A random substitutional alloy of La3Ta0.7Sb0.3O7 [Cmcm] was studied in r2SCAN meta-GGA, where its mean atomic volume equals 15.0 Å³ per atom.